First-principles data

scalar-relativistic MP2 predicts that the Al + Ca system (two neutral atoms in free space) (lowest electronic state found, classical scattering by the repulsive part of the potential, by centre-of-mass energy) (remark: not checked against measurements; less sure, as one determinant describes the pair poorly) has a momentum-transfer cross section (at 3000 eV) of 0.325 Å².
r2SCAN-D4//ωB97X-D3(BJ) predicts that the dissociative attachment of a free electron to SiCl2I2 (gas phase, products SiCl2I⁻ and I) (remark: not checked against measurements) has a thermochemical threshold energy at 0 K of 0.01 eV.